Formula; System; Theory; Remark; Shortest bond from adsorbate H to surface Ru [Å]; H-H bond length within the adsorbate [Å]
H2 on Ru/Si-terminated RuSi(110) (CsCl type) with 15.4 F/nm² precoverage; 0.97 nm² cell; rev-vdW-DF2; "the surface itself rearranges; the layer rearranges into a lower form than its reference; an adsorbed state may be short-lived; the layer has a lower arrangement that the search missed; the search may have missed a lower arrangement of the layer; may include a further rebuilding of the surface; the layer is metastable"; 1.74; 0.90